DFT results

YVO4 (I41/amd), Se substituting for V, 1 in 6 | DFT-PBEsol | ΔE_sub: 7.59 eV
Ag6Ni2RhAu3 (#65) | AM05 (remark: doubtful: it includes the strain energy of another functional's geometry) | formation energy: 0.14 eV/atom